DFT results

r²SCAN predicts that RbAu (rubidium auride) [Pm3̄m, cubic] (+0.75% biaxial strain in the (001) plane) has an average high-frequency dielectric constant of 4.936.
PBEsol predicts that ordered Sc₀.₂₅In₀.₅Al₀.₂₅N [P4̄2m, tetragonal] (on the lattice of ScGa2AlN4) has an average high-frequency dielectric constant of 6.249, an orientationally averaged refractive index in the long-wavelength limit of 2.500 and an optical anisotropy Δn (ne − no) of -0.034.
PBEsol gives PbBr₂ (plumbous bromide) [P4₂/mnm, tetragonal] an average high-frequency dielectric constant of 4.979 and an orientationally averaged refractive index in the long-wavelength limit of 2.231. In experiments on PbBr2 (Pnma), the refractive index is 2.53 (white light).
PBE predicts that BaTiO₃ (barium metatitanate) [Amm2, orthorhombic] has an average high-frequency dielectric constant of 5.561 and an orientationally averaged refractive index in the long-wavelength limit of 2.358. Experimentally, it has a refractive index of 2.395 (orthorhombic, at 589 nm, least principal value). Experimentally, BaTiO3 (P4mm) has an electronic permittivity of 5.8 (from n squared).